DFT results

Formula & System & Method & Remark & Result \\
\hline
unsupported 3-cation-layer (111) slab cleaved from ferroelectric o-Hf0.5Zr0.5O2 (Pca21) & polar axis c, Hf and Zr in alternate planes, with 4 H2O taken up on each face per 45 Å² cell & one-shot HSE06 on r2SCAN+rVV10 orbitals and geometries & not checked against measurements; some molecules are loosely bound and turn easily; sensitive to the arrangement of H; the k-mesh can miss a band edge & ionisation energy EI on the P+ side 6.05 eV; ionization energy (IE) at the face with negative polarization charge 8.42 eV; χ (P⁺ surface) 0.76 eV; electron affinity (negative polarization face) 3.13 eV; calculated energy band gap (counting any surface states) 5.29 eV \\
free-standing (001) slab of tetragonal (P42/nmc) ZrO2 with 6 cation layers & indexed on a 3.6 × 3.6 × 5.2 Å cell, with 2 × (O replaced by 2 F) on each face per 26 Å² cell & r2SCAN+rVV10 & not checked against measurements; it may have no barrier to the lower form; only metastable; the k-mesh can miss a band edge & depth of the valence band maximum below the higher of the two surface vacuum levels 8.39 eV; ionization energy of the surface with the lower vacuum level 8.36 eV; EEA on the high-vacuum-level side of the film 3.94 eV; EEA on the low-vacuum-level side of the slab 3.91 eV; calculated energy band gap (counting any surface states) 4.45 eV \\
free-standing α-PbO2-type (Pbcn) SnO2(001) slab with 4 cation layers & indexed on a 4.7 × 5.7 × 5.2 Å cell, bare & r2SCAN+rVV10 & not checked against measurements; it may have no barrier to the lower form; only metastable; the k-mesh can miss a band edge & depth of the valence band maximum below the higher of the two surface vacuum levels 7.58 eV; ionization energy of the surface with the lower vacuum level 7.39 eV; EEA on the high-vacuum-level side of the film 6.47 eV; EEA on the low-vacuum-level side of the slab 6.28 eV; calculated energy band gap (counting any surface states) 1.11 eV \\
substrate-free TiO2 film (tetragonal rutile, P42/mnm) with (001) orientation and 10 layers of cations & bare & one-shot HSE06 on r2SCAN+rVV10 orbitals and geometries & this method missed its lab check; the k-mesh can miss a band edge & ionisation energy from the bulk band edge (mean of both faces) 6.64 eV \\